Simulation summary

According to DFT-PBEsol, BaLaO (space group No. 129) has a G of 13 GPa and a Young modulus of 33 GPa.